Computed values

LiTlCdSe₃ in Cm; DD-RSH-CAM with spin-orbit coupling; computed band gap 1.69 eV
Sr₃Ga₃TaSi₂O₁₄ in P321; r2SCANh; computed band gap 5.65 eV